Task: estimate the r2SCAN+rVV10 result for a B atom (in B2H5; bonded to 3 H and B, and to 3 Ru of the surface) of reacted B2H6 (split into B2H5 (on Ru) and H (on Ru)) on bare Ru(0001) (coverage 0.99 per nm²) (remark: other products may be lower).
Answer: shortest B–H bond length 1.27 Å, longest B–H bond length 1.36 Å, bonded B–B distance 1.86 Å, shortest adsorbate–surface B–Ru distance 2.18 Å, distance from B to the farthest surface Ru atom bonded to it 2.43 Å and z − z(top heavy atom of the adsorbate-free surface) 1.7 Å

Task: estimate the r2SCAN+rVV10 result for a B atom (in B2H6; bonded to 3 H, and to O of the surface) of reacted B2H6 (rearranged) on hydroxylated monoclinic HfO2(-111), with 2.3 terminal OH and 2.3 bridging OH per nm² (coverage 0.76 per nm²) (remark: other products may be lower).
Answer: shortest B–H bond length 1.19 Å, longest B–H bond length 1.35 Å, interatomic distance of the B-O bond (adsorbate to substrate) 1.46 Å and z − z(top heavy atom of the adsorbate-free surface) 0.9 Å

Task: estimate the r2SCAN+rVV10 result for a B atom (in B2H5; bonded to 3 H and B, and to 2 Ni and Al of the surface) of reacted B2H6 (split into B2H5 (on Al and Ni) and H (on Ni)) on clean (110)-oriented NiAl surface (surface concentration Γ = 1.08 nm⁻²) (remark: other products may be lower).
Answer: shortest B–H bond length 1.23 Å, longest B–H bond length 1.30 Å, bonded B–B distance 1.79 Å, shortest adsorbate–surface B–Ni distance 2.11 Å, distance from B to the farthest surface Ni atom bonded to it 2.18 Å and interatomic distance of the B-Al bond (adsorbate to substrate) 2.29 Å